Simulation summary

Crystal, Space group, System, Theory, Result, experiment
MgO (magnesium oxide), -, -, revPBE+D3(BJ), G_VRH 136.2 GPa; Hill-averaged Young's modulus 316.1 GPa; single-crystal elastic constant C11 308.0 GPa; single-crystal elastic constant C12 79.11 GPa; single-crystal elastic constant C44 152.9 GPa; Hill-averaged Poisson ratio 0.161, "shear modulus = 129 GPa (isotropic-solid value), Young's modulus = 310 GPa (NaCl type, polycrystal), C11 = 297 GPa (rocksalt, 298 K), C12 = 95.08 GPa (NaCl type, single crystal, 298 K, adiabatic), C44 = 156.13 GPa (single crystal, 298 K), Poisson's ratio = 0.18 (rock salt, 293 K)"
Zr2CSn MAX phase, #194, "neutral C-site vacancy (V_C), 32-atom cell, from the pure elements", MACE-MPA-0 (machine-learned potential), defect formation enthalpy ΔH_f 3.03 eV, -